Simulation summary

| compound | case | method | remark | isotropic ¹¹B hyperfine coupling constant [MHz] | b(¹¹B) (A∥ = a + 2b) [MHz] |
|---|---|---|---|---|---|
| h-BN | C-C pair (C_N–C_N), at the measured lattice, charge +1, spin 1/2, about C2v symmetry, nucleus: B with 3 N at 1.44 Å, 3.9 Å from the atom with the most spin | r2SCAN on HSE06 geometries | in a test radical the isotropic part was over 25% off the all-electron value | -4.91 | 0.80 |